First-principles data

## LuCrO₄ [I4₁/amd], (110) surface, t_film = 7.4 Å
r²SCAN results
net magnetic moment μ: 0.17 Bohr magnetons per atom